PBE predicts that the (100) facet of Al3Cu2Ir (Cmmm) (8.4 Å slab) has a work function of 4.8 eV. PBE predicts that a film with its surfaces parallel to the (010) planes of ZrSi (zirconium monosilicide) (approx. thickness 8 Å, C instead of the outermost Si) has a mean distance to the nearest neighbour of 2.152 Å, a height between the outermost atoms of 5.349 Å and a distance from a replaced site to the nearest atom of the rest of the film of 1.927 Å. HSE06@PBE gives P incorporated on the O sublattice (P_{O}) (site 2 of 10) in MgGe2O5 (Pc) (on 1 of 20 sublattice sites) (remark: doubtful) a calculated widest gap near the Fermi level of 1.666 eV. SevenNet-0 (machine-learned potential) gives neutral interstitial N (N_{i}) in Hf2CSn MAX phase (32-atom cell, chemical potentials of the pure elements) a defect formation energy of -0.2 eV. LDA gives Sc2ZnO4 (Fd-3m) a mean electron mass of 0.43 m_e. r²SCAN gives AlGa7As4Sb4 (Pm) an energy of mixing from Ga2AsSb and Al2AsSb in the R3m structure of -4.346 meV/atom. Experiment gives bulk GaP (F-43m) a smallest direct gap of 2.76 eV (300 K). PBEsol gives the (110) surface of zinc-blende GaP (F-43m) (7.8 Å film) a calculated smallest direct gap of 1.735 eV. PET-MAD-S 1.6 (machine-learned potential) predicts that Ga incorporated on the Si sublattice (Ga_{Si}) (next to 2 Ge, 1 Ir and 5 Ni) in Ni3IrGeSi3 (Pm) (on 1 of 12 sublattice sites) has a substitution energy of 0.2 eV. LDA gives P incorporated on the S sublattice (P_{S}) (site 1 of 3) in MoTaS3Se (P3m1) (on 1 of 12 sublattice sites) (remark: doubtful: it includes the strain energy of another functional's geometry) a substitution energy of 2.2 eV. LDA gives the (11-20) facet of InCuPI (R3m) (18.6 Å slab) a mean distance to the nearest neighbour of 2.354 Å, a distance between the film's outermost nuclei of 17.21 Å and a shortest distance between two atoms of 2.168 Å. PBE+D3(BJ) gives a nanosheet of Zr3HfS8 (P-3m1) (number of layers: 2) a cleavage energy of 0.4 J/m2. PBE gives the (100) facet of Al3Ga2Sb5 (C2) (4.8 Å slab) (remark: doubtful: it includes the strain energy of another functional's geometry) a surface energy of 0.8 J/m2.